We ran r2SCAN+rVV10//rev-vdW-DF2 on HCHO adsorbed on a (0001) ruthenium surface already carrying 1.9 ethylcyclopentadienyl ligands per square nanometer (cell cross-section 1.59 nm^2) (remark: the same calculation in rev-vdW-DF2 missed its lab check on clean surfaces; the clean surface's cell may differ in width) and found that its adsorption energy difference from the bare surface (positive if weaker) is -0.03 eV.